According to hybrid DFT (HSE06), an iridium dopant on a titanium site (Ir(Ti)) in antiferrodistortive SrTiO3 (charge +1, spin 1, about C1 symmetry, nucleus: Ir with 6 O at 1.88 to 1.98 Å, part of the defect and with the most spin) (remark: transition-metal guests' couplings missed their lab check; some of the distortion may be the host's own; the orbital term is left out, and may be large; the isotropic part lacks core polarization; in a test radical the isotropic part was over 25% off the all-electron value) has an anisotropic ¹⁹³Ir hyperfine constant b (A∥ = a + 2b) of 10.4 MHz.
At the harmonic transition-state theory on optB88-vdW//rev-vdW-DF2 level, dissociation of adsorbed CH3OH into adsorbed CH3 and OH on Rh(211) with 1.7 cyclopentadienyl (Cp) per nm² already adsorbed (simulation cell of 1.78 nm² in the surface plane) (remark: the same calculation in rev-vdW-DF2 missed its lab check on clean surfaces' barriers; the layer rearranges into a higher form than its reference, and a lower one may exist; the search may have missed a lower arrangement of the layer) shows a log10(k1/s⁻¹), forward step, T = 200 °C of -3.4, a log10(k1/s⁻¹), forward step, T = 300 °C of -0.5, a log10(k1/s⁻¹), forward step, T = 400 °C of 1.6, a log10(k_rev/s⁻¹) at 300 °C, per site at unit coverages of -9.1 and a log10 of the reactive sticking coefficient at 300 °C, neglecting site blocking by the layer of -10.5.
At the HSE06 on r2SCAN geometries level, interstitial Ru at the 90° Shockley partial in Si [Fd-3m] (Burgers vector 1/6⟨112⟩, line along ⟨110⟩, glide plane (111), core structure: glide set, with the double-period reconstruction, one defect per 15.4 Å of line) (remark: the same calculation in r2SCAN missed its lab check) shows a segregation energy to the dislocation with EF at VBM + 0.09 eV, sign chosen so that positive means attraction of 0.68 eV and a segregation energy to the dislocation with EF at VBM + 0.97 eV, sign chosen so that positive means attraction of 0.68 eV.
According to DFT (r2SCAN), an unsupported Ø 0.59 nm nanowire with [100] axial orientation, made of Nb3Al [Pm-3n] (periodic Al2Nb6 cell of 8 atoms, current parallel to the wire, at 300 K) (remark: not checked against measurements; magnetic here, unlike the bulk, perhaps spuriously; functionals differ widely on its moments; another spin state competes) has a ballistic conductance of 2.99 G₀, a Sharvin conductance per unit area of 0.854 ×10¹⁵ S/m², a specific ballistic conductance (G/A) divided by its bulk value of 0.886, a conductivity normalised by its bulk value at the same constant τ of 1.44 and a majority-spin ballistic conductance fraction G_maj/(G_maj + G_min) of 45 %.
According to r2SCAN molecular dynamics, one impact of a neutral 15 eV Ar atom on clean amorphous InGaZnO4 surface (incident at 90° to the surface plane, undeflected path 0.86 Å from O and 1.02 Å from Zn, respectively 2.0 and 2.0 Å beneath the highest host atom, depth positive below that atom, target temperature 0 K) (remark: the total energy wasn't well conserved; one trajectory, not a mean; a learned potential made the glass) has a slab kinetic energy at 64.7 fs of 7.16 eV, a slab kinetic energy at 82.7 fs of 4.93 eV, a slab kinetic energy at 100.7 fs of 5.09 eV, a slab kinetic energy at 118.7 fs of 4.94 eV, a slab kinetic energy at 136.7 fs of 4.39 eV and a slab kinetic energy at 178.7 fs of 4.86 eV.
At the level of a collision-limit estimate on r2SCAN-D4//PBE0-D3(BJ), the gas-phase reaction Hf(NEtMe)(OMe)3 → Hf(OMe)3 + NEtMe (remark: not checked against measurements) shows a log₁₀ of the upper-bound high-pressure-limit rate coefficient in s⁻¹ at 200 °C of -18.1, a log₁₀ of the upper-bound high-pressure-limit rate coefficient in s⁻¹ at 300 °C of -11.4 and a log₁₀ of the upper-bound high-pressure-limit rate coefficient in s⁻¹ at 400 °C of -6.6.
At the r2SCAN ΔSCF on HSE06 geometries level, an O atom (bonded to 1 H at 0.98 Å, 2 Zn at 1.96 to 2.05 Å and 1 Hf at 2.31 Å; bonded to the added H; 0.8 Å into the amorphous InGaZn4O7 from the interface) at an O vacancy with added 2 H (charge +4; 0.5 Å into the amorphous InGaZn4O7 from the interface) in a stack of amorphous HfO2 on amorphous InGaZn4O7 (remark: atoms' shifts narrowly missed their lab check; one small model of the interface; includes a wider rearrangement of the stack; an unsure alignment; atoms move off their sites; the passivant doesn't stay bonded at the defect; the defect has rebonded away from its first site) shows an EB(O 1s, with defect) − EB(O 1s, same atom without defect) of 2.52 eV.
According to r2SCAN-D4//ωB97X-D3(BJ), the gas-phase reaction Pt(MeCp)(CH3)3 + SiCl4 → Pt(MeCp)(CH3)2Cl + SiCl3CH3 (remark: not checked against measurements; part of the path wasn't followed, so the barrier may be higher) has a singlet TS enthalpy relative to isolated reactants (T = 298 K) of 165.5 kJ/mol.
At the DFT (r2SCAN) level, an O atom (bonded to 1 In, 2 Ga and 1 Zn; 2.63 Å from the defect) at interstitial H (charge -1; as H on metal; nearest metals In at 1.7 Å, Ga at 2.6 Å, In at 2.7 Å, Ga at 2.8 Å and Zn at 2.8 Å) in amorphous multicomponent oxide with In, Ga and Zn cations in a mole ratio of 1:4:1 (remark: not checked against measurements; a learned potential made the glass; usually not the lowest form at this charge; without the cell's charged background, about 0.2 eV higher per unit of positive charge; with the core hole its sign may differ) shows an O 1s XPS binding energy shift (initial-state approximation) referenced to the mean of all O sites in the defect-free film of 0.10 eV and an initial-state chemical shift of the O 1s XPS binding energy from the same atom's defect-free value of -0.58 eV.
According to DD-PBE0 on HSE06 geometries, a silicon–niobium defect pair (Si(Zr)–Nb(Zr)) in monoclinic ZrO2 (charge 0, spin 1/2, about C1 symmetry, nucleus: O with 1 Nb at 2.01 Å and 2 Zr at 2.09 to 2.13 Å, 2.01 Å from the atom with the most spin) has a Fermi contact hyperfine coupling a_iso of ¹⁷O of 1.92 MHz, an A_dip(¹⁷O) (A∥ = A_iso + 2A_dip) of -4.54 MHz, a nuclear quadrupole coupling constant of ¹⁷O of 2.31 MHz and a spin density integrated over the atom's Voronoi cell of 0.035 electrons.
At the r2SCAN+rVV10 level, the reaction Si-CH3 + HBr → Si-Br + CH4 of one molecule with one Si-CH3 bond in porous organosilicate glass (SiCOH) with two methyl groups to three Si (modelled as Si27C18O45H54) (at one 1.84 Å bond picked for a low transition state, with the attacked Si bonded to 3 O and 1 C, and the leaving C to 3 H and 1 Si at angles of 111°, 111° and 111° to the bond, before the molecule comes) (remark: the glass is a bond-switching model) shows a Bader charge on the attacked Si atom of 3.16 e and an AIM charge on the departing carbon atom of -0.73 e.
At the HSE06 on r2SCAN geometries level, an extra cobalt atom in organosilicate glass (SiCOH) with one methyl group per three Si (midgap Fermi level) (remark: not checked against measurements; the glass is a bond-switching model; a higher charge may be more stable) shows an equilibrium charge state of 1 e.
According to r2SCAN on HSE06 geometries, a tungsten–aluminum defect pair (W(Hf)–Al(Hf)) in monoclinic HfO2 [P21/c] (charge -1, spin 1, about C1 symmetry, nucleus: Al with 6 O at 1.85 to 2.12 Å, part of the defect, 3.35 Å from the atom with the most spin) (remark: the isotropic part lacks core polarization) has an isotropic hyperfine parameter a for ²⁷Al of 20.4 MHz and a ²⁷Al anisotropic hyperfine constant b (A∥ = a + 2b) of 0.91 MHz.
At the DFT (r2SCAN) level, an O atom (bonded to 4 Ga; to 3 Ga without the defect; 3.77 Å from the defect) at an O vacancy with one H 2.4 Å away (charge -1; as H on metal; the missing O was bonded to 4 Ga; the metals nearest to the vacant site are Ga at 1.2 Å, Ga at 1.5 Å, Ga at 3.2 Å, Ga at 3.4 Å and Ga at 3.4 Å) in Ga2O3 in the amorphous state (remark: not checked against measurements; a learned potential made the glass; metals trap two of the electrons; without the cell's charged background, about 0.2 eV higher per unit of positive charge; with the core hole its sign may differ) shows an O 1s XPS binding energy shift (initial-state approximation) referenced to the mean of all O sites in the defect-free film of 0.63 eV and an initial-state chemical shift of the O 1s XPS binding energy from the same atom's defect-free value of 0.11 eV.
According to PBEsol on r2SCAN+rVV10 geometries, a free-standing (110) film of 6 cation layers cut from rutile (P42/mnm) SnO2 (2×1 cell, bare, doped with 2 N for O and 1 O vacancy per 43 Å² cell, dopants in the second cation layer) (remark: the same calculation in r2SCAN+rVV10 missed its lab check) has a dopant segregation energy ΔE_seg from the middle of the film (negative when favoured) of -0.152 eV per N.
According to r2SCAN on HSE06 geometries, a hydrogen–tin defect pair (H(i)–Sn(Ga)) in zinc-blende GaAs (charge +1, spin 1/2, about C3v symmetry, nucleus: As with 1 H at 1.56 Å, 3 Ga at 2.48 Å and 1 Sn at 2.95 Å, 2.95 Å from the atom with the most spin) (remark: this charge is never the stable one; the isotropic part lacks core polarization; in a test radical the isotropic part was over 25% off the all-electron value) has an isotropic hyperfine coupling to arsenic-75 of 430 MHz and a ⁷⁵As anisotropic HFCC (A∥ − A_iso)/2 of -18.2 MHz.